DFT results

## Nb2AuC(11-20) (#160), 4.7 Å thick film
DFT-PBEsol results
work function: 4.09 eV

## ScAg2Zn(110) (#99), 7.0 Å thick film
r2SCAN+D3(BJ) results
work function: 3.83 eV

## Ba2LaRh (P4/nmm), (100) surface, 12.3 Å film
DFT-r2SCAN results
work function: 2.34 eV

## MgZrPd2, (110) film, about 9 Å thick
MS1 results
work function: 3.91 eV

## TaSnS4 (#11), 2D sheet, 2 layers thick
MVS results
work function: 5.78 eV

## Hf3ZrSeTe7 (Cm), sheet, 2 layers
r2SCAN+D3(BJ) results
work function: 4.86 eV

## Pt4Ag(10-11) (#166), 4.8 Å thick film
DFT-PBEsol results
work function: 5.74 eV

## MgNi2Sb(110) (#225), 10.8 Å thick film
DFT (LDA) results
work function: 4.19 eV

## CrIr2(10-10) (#189), 6.2 Å thick film
DFT-PBEsol results
work function: 5.08 eV

## ZrCoSi (Pnma), (010) surface, 5.7 Å film
DFT (LDA) results
work function: 4.48 eV

## AuAg(10-10) (#164), 9.9 Å thick film
DFT-PBEsol results
remark: doubtful: the cells may differ in a second way, such as a distortion that only some of them made, so their differences needn't come from the stated change
work function: 4.92 eV

## ScZrZn2(110) (#225), 11.6 Å thick film
DFT-r2SCAN results
work function: 3.99 eV

## TaNi2Al5(100) (#139), 9.8 Å thick film
DFT (LDA) results
work function: 4.45 eV

## Ti3CuGa3(100) (#12), 9.8 Å thick film
DFT (LDA) results
work function: 3.80 eV

## ScTiNi (Pnma), (001) surface, 11.0 Å film
r2SCAN+rVV10 results
work function: 3.02 eV

## TiSn4Se10 (#12), 2D sheet, 2 layers thick
rVV10 results
work function: 5.88 eV